Calculated properties

compound, case, method, remark, ionic contribution to the polarization based on formal charges [μC/cm2]
Ruddlesden-Popper Ba5Ti4O13, "stress-free, space group Fmm2, the ideal Ruddlesden-Popper cell's axes a ≤ b", DFT (LDA), "not checked against measurements; the cell is polar, so this may be a frozen ferroelectric's response", 11.2
periodically repeated stack of (001)-oriented TiO2 and HfO2 layers on a common anatase lattice, "m = 5, n = 1 alternating cation planes, relaxed to zero stress, C2, ideal anatase axes, a ≤ b", DFT-PBEsol, "not checked against measurements; functionals disagree on whether it's polar; the cell is polar, so this may be a frozen ferroelectric's response; its symmetry isn't settled", 1.8